Calculated properties

r²SCAN gives AgAlCr<sub>4</sub>Se<sub>8</sub> (F-43m) an Ag root mean square displacement (1D RMSD) at 0 K of 0.044 angstrom, an Al root mean square displacement (1D RMSD) at 0 K of 0.051 angstrom, a Cr root mean square displacement (1D RMSD) at 0 K of 0.043 angstrom and a Se root mean square displacement (1D RMSD) at 0 K of 0.040 angstrom. r2SCAN+rVV10 gives solid ethanol (C<sub>2</sub>H<sub>6</sub>O) (Pc) a vibrational Helmholtz free energy at 50 K of 247 meV atom⁻¹, a vibrational Helmholtz free energy at 100 K of 246 meV atom⁻¹, a vibrational Helmholtz free energy at 200 K of 239 meV atom⁻¹, a vibrational Helmholtz free energy at 298 K of 230 meV atom⁻¹, a vibrational Helmholtz free energy at 600 K of 185 meV atom⁻¹ and a vibrational Helmholtz free energy at 1000 K of 92 meV atom⁻¹.